Computed values

crystal, space group, theory, result
tetragonal Ba3Zn2, P4/mbm, r2SCAN, average atomic basin volume of barium from Bader analysis 38.4 Å^3; average atomic basin volume of zinc from Bader analysis 40.8 Å^3
rhombohedral SrMgNiGa, R3m, r2SCAN, average atomic basin volume of strontium from Bader analysis 23.0 Å^3; average atomic basin volume of magnesium from Bader analysis 13.8 Å^3; average atomic basin volume of nickel from Bader analysis 28.8 Å^3; average atomic basin volume of gallium from Bader analysis 27.4 Å^3
hexagonal MoMn2, P63/mmc, r2SCAN, average atomic basin volume of molybdenum from Bader analysis 16.5 Å^3; average atomic basin volume of manganese from Bader analysis 12.1 Å^3
trigonal ZrCuAu2Zn2, P-3m1, r2SCAN, average atomic basin volume of zirconium from Bader analysis 14.0 Å^3; average atomic basin volume of copper from Bader analysis 13.6 Å^3; average atomic basin volume of gold from Bader analysis 22.8 Å^3; average atomic basin volume of zinc from Bader analysis 12.6 Å^3
Sr2BiFeO6, P21/c, r2SCAN+U, average atomic basin volume of strontium from Bader analysis 16.0 Å^3; average atomic basin volume of bismuth from Bader analysis 12.2 Å^3; average atomic basin volume of iron from Bader analysis 7.5 Å^3; average atomic basin volume of oxygen from Bader analysis 13.5 Å^3
monoclinic Cs4Sb2Se5, Cm, r2SCAN+rVV10, average atomic basin volume of cesium from Bader analysis 39.5 Å^3; average atomic basin volume of antimony from Bader analysis 35.7 Å^3; average atomic basin volume of selenium from Bader analysis 43.1 Å^3
Li2TiTaIr2Ga2, P-4m2, r2SCAN, average atomic basin volume of lithium from Bader analysis 3.0 Å^3; average atomic basin volume of titanium from Bader analysis 10.8 Å^3; average atomic basin volume of tantalum from Bader analysis 15.0 Å^3; average atomic basin volume of iridium from Bader analysis 25.6 Å^3; average atomic basin volume of gallium from Bader analysis 15.1 Å^3
tetragonal FeCo14Ge, P4/mmm, r2SCAN, average atomic basin volume of iron from Bader analysis 10.7 Å^3; average atomic basin volume of cobalt from Bader analysis 10.9 Å^3; average atomic basin volume of germanium from Bader analysis 13.3 Å^3
triclinic C16H18N2Zn, P-1, r2SCAN+rVV10, average atomic basin volume of nitrogen from Bader analysis 13.6 Å^3; average atomic basin volume of hydrogen from Bader analysis 6.8 Å^3; average atomic basin volume of zinc from Bader analysis 13.9 Å^3; average atomic basin volume of carbon from Bader analysis 11.1 Å^3
rhombohedral Zr2InN, R-3m, r2SCAN, average atomic basin volume of zirconium from Bader analysis 14.9 Å^3; average atomic basin volume of indium from Bader analysis 27.5 Å^3; average atomic basin volume of nitrogen from Bader analysis 12.6 Å^3
tetragonal HfTiCo2Ir2Ga2, P-4m2, r2SCAN, average atomic basin volume of hafnium from Bader analysis 11.9 Å^3; average atomic basin volume of titanium from Bader analysis 9.0 Å^3; average atomic basin volume of cobalt from Bader analysis 12.8 Å^3; average atomic basin volume of iridium from Bader analysis 21.3 Å^3; average atomic basin volume of gallium from Bader analysis 12.2 Å^3
rhombohedral Ca2Ni3Ir, R-3m, r2SCAN, average atomic basin volume of calcium from Bader analysis 12.3 Å^3; average atomic basin volume of nickel from Bader analysis 15.5 Å^3; average atomic basin volume of iridium from Bader analysis 22.9 Å^3
Na2ZnV2O7, P-421m, r2SCAN, average atomic basin volume of sodium from Bader analysis 9.5 Å^3; average atomic basin volume of zinc from Bader analysis 10.6 Å^3; average atomic basin volume of vanadium from Bader analysis 7.6 Å^3; average atomic basin volume of oxygen from Bader analysis 18.2 Å^3
orthorhombic Y3NiGa2, Pnma, r2SCAN, average atomic basin volume of yttrium from Bader analysis 18.1 Å^3; average atomic basin volume of nickel from Bader analysis 21.1 Å^3; average atomic basin volume of gallium from Bader analysis 30.8 Å^3
tetragonal LaYInAl, P4mm, r2SCAN, average atomic basin volume of lanthanum from Bader analysis 25.9 Å^3; average atomic basin volume of yttrium from Bader analysis 18.1 Å^3; average atomic basin volume of indium from Bader analysis 33.7 Å^3; average atomic basin volume of aluminum from Bader analysis 30.7 Å^3
triclinic C10H14N3O8P, P-1, r2SCAN+rVV10, average atomic basin volume of carbon from Bader analysis 9.9 Å^3; average atomic basin volume of hydrogen from Bader analysis 5.5 Å^3; average atomic basin volume of phosphorus from Bader analysis 6.5 Å^3; average atomic basin volume of oxygen from Bader analysis 16.0 Å^3; average atomic basin volume of nitrogen from Bader analysis 7.1 Å^3
tetragonal NiZnGe, P4/nmm, r2SCAN, average atomic basin volume of nickel from Bader analysis 11.8 Å^3; average atomic basin volume of zinc from Bader analysis 13.0 Å^3; average atomic basin volume of germanium from Bader analysis 17.4 Å^3
tetragonal YMo2Ge2C, P4/mmm, r2SCAN, average atomic basin volume of yttrium from Bader analysis 15.6 Å^3; average atomic basin volume of molybdenum from Bader analysis 15.2 Å^3; average atomic basin volume of germanium from Bader analysis 19.9 Å^3; average atomic basin volume of carbon from Bader analysis 11.7 Å^3
ZrAs2O7, Pnnm, r2SCAN, average atomic basin volume of zirconium from Bader analysis 10.0 Å^3; average atomic basin volume of arsenic from Bader analysis 7.6 Å^3; average atomic basin volume of oxygen from Bader analysis 18.1 Å^3
rhombohedral Ag3Pd3Te8, R-3m, r2SCAN+rVV10, average atomic basin volume of silver from Bader analysis 23.2 Å^3; average atomic basin volume of palladium from Bader analysis 18.1 Å^3; average atomic basin volume of tellurium from Bader analysis 31.8 Å^3
Fe2Pd6Zn, Fmmm, r2SCAN, average atomic basin volume of iron from Bader analysis 10.3 Å^3; average atomic basin volume of palladium from Bader analysis 16.2 Å^3; average atomic basin volume of zinc from Bader analysis 10.8 Å^3
trigonal BiNi2Se3, P-3m1, r2SCAN, average atomic basin volume of bismuth from Bader analysis 24.9 Å^3; average atomic basin volume of nickel from Bader analysis 11.9 Å^3; average atomic basin volume of selenium from Bader analysis 23.9 Å^3
Pd3Au2Bi, Cmmm, r2SCAN, average atomic basin volume of palladium from Bader analysis 16.4 Å^3; average atomic basin volume of gold from Bader analysis 18.5 Å^3; average atomic basin volume of bismuth from Bader analysis 18.9 Å^3
hexagonal HfFe6Ge6, P6/mmm, r2SCAN, average atomic basin volume of hafnium from Bader analysis 14.0 Å^3; average atomic basin volume of iron from Bader analysis 11.3 Å^3; average atomic basin volume of germanium from Bader analysis 16.3 Å^3
double perovskite Sr2HoRuO6, -, r2SCAN, average atomic basin volume of strontium from Bader analysis 16.4 Å^3; average atomic basin volume of holmium from Bader analysis 12.4 Å^3; average atomic basin volume of ruthenium from Bader analysis 9.7 Å^3; average atomic basin volume of oxygen from Bader analysis 13.5 Å^3
hexagonal ScZr5Ga3, P63/mcm, r2SCAN, average atomic basin volume of scandium from Bader analysis 13.5 Å^3; average atomic basin volume of zirconium from Bader analysis 18.2 Å^3; average atomic basin volume of gallium from Bader analysis 25.1 Å^3
monoclinic C6H6N4O, P21/c, r2SCAN+rVV10, average atomic basin volume of carbon from Bader analysis 8.6 Å^3; average atomic basin volume of hydrogen from Bader analysis 4.7 Å^3; average atomic basin volume of oxygen from Bader analysis 15.9 Å^3; average atomic basin volume of nitrogen from Bader analysis 18.1 Å^3
triclinic C10H18O4, P-1, r2SCAN+rVV10, average atomic basin volume of carbon from Bader analysis 7.8 Å^3; average atomic basin volume of hydrogen from Bader analysis 6.4 Å^3; average atomic basin volume of oxygen from Bader analysis 15.4 Å^3
tetragonal La2CoGa7, P-4m2, r2SCAN, average atomic basin volume of lanthanum from Bader analysis 22.8 Å^3; average atomic basin volume of cobalt from Bader analysis 17.0 Å^3; average atomic basin volume of gallium from Bader analysis 19.0 Å^3
orthorhombic Ba3Zn3Ge2, Cmcm, r2SCAN, average atomic basin volume of barium from Bader analysis 30.4 Å^3; average atomic basin volume of zinc from Bader analysis 26.8 Å^3; average atomic basin volume of germanium from Bader analysis 32.8 Å^3
rhombohedral Rb4KTl3I8, R-3m, r2SCAN+rVV10, average atomic basin volume of rubidium from Bader analysis 30.4 Å^3; average atomic basin volume of potassium from Bader analysis 23.1 Å^3; average atomic basin volume of thallium from Bader analysis 34.7 Å^3; average atomic basin volume of iodine from Bader analysis 59.1 Å^3
triclinic PbRuF6, P-1, r2SCAN, average atomic basin volume of lead from Bader analysis 21.7 Å^3; average atomic basin volume of ruthenium from Bader analysis 10.5 Å^3; average atomic basin volume of fluorine from Bader analysis 15.2 Å^3